First-principles data

| formula | symmetry | case | method | remark | result |
|---|---|---|---|---|---|
| Gd7Pt2Te2 | Imm2 | - | Boltzmann equation in r²SCAN | without scattering by electrons or spins; metallic, and in good metals electrons carry most of the heat; the lattice part leaves out scattering by electrons, so may be too high | ratio of the best direction's lattice thermal conductivity to the worst's at 300 K by the Boltzmann equation in r2SCAN 1.64; lattice thermal conductivity in its worst direction at 300 K by the Boltzmann equation in r2SCAN 0.63 W/(m K); mean lattice thermal conductivity in r2SCAN at 300 K 0.789 W/(m K) |
| CuYSb2 | P4/nmm, #129 | (102) face | PBEsol | - | work function 4.09 eV |
| AlFe3Er2 | R-3m, #166 | - | phonons alone in PBEsol, with the spins held in order, at 300 K | - | phonon-limited mean free path of electrons at 300 K 3.2 nm; phonon-limited resistivity at 300 K 64.42 μΩ cm |
| A15 PtTi3 | - | (110) face | r²SCAN | - | work function 3.79 eV |